Calculations on Cs<sub>2</sub>GeBr<sub>5</sub>I (I4mm, No. 107) with PBEsol yield a bulk modulus of 11 GPa.
With PBEsol, we obtain for a (110) film of Cs2LiFeCl6 (about 14 Å thick) (remark: not the ground state) a calculated band gap of 0.29 eV.